Simulation summary

With r2SCAN+rVV10, we obtain for NiMn2S3 in P63/mcm a largest atomic moment of 4.22 μB, a magnetisation of 0.00 T and a lead of parallel spins over the best other order of -22 meV per magnetic atom. With r2SCAN meta-GGA, we obtain for monoclinic NaMnHO in No. 9 a largest atomic moment of 3.59 μB, a magnetisation of 0.00 T and a lead of parallel spins over the best other order of -211.8 meV per magnetic atom.